r²SCAN+rVV10 run on V_O near the a-Al₂O₃/1L-MoS₂ interface, 2.1 Å into the amorphous Al2O3 from interface 1, total charge +1, reaction: H in the O vacancy → the vacancy + H on a nearby anion (remark: one path at one site in one model; an end point may not be fully relaxed; may include a change elsewhere in the stack; the path dips below its start; not checked against measurements) finished: energy barrier from the initial state to the transition state = 2.35 eV, EFS − EIS = 1.01 eV
r²SCAN+rVV10 run on polar o-phase (Pca21) Hf₀.₅Zr₀.₅O₂ (100) film with 6 layers of metal ions and vacuum on both sides, polar axis c, Hf and Zr in alternating planes, 1×2 cell, bare, doped with 1 Mg for Hf and 1 O vacancy per 51 Å² cell, dopants in the second cation layer at the face with the lower vacuum level before doping (remark: not checked against measurements) finished: average ECN of Mg = 4.8, avg. bond length (Mg) = 2.001 Å, avg. Mg partial charge (Bader) = 1.68 e, d_min(Mg–V_O) = 2.19 Å, mean change of the bond vectors well away from the dopants = 0.06 Å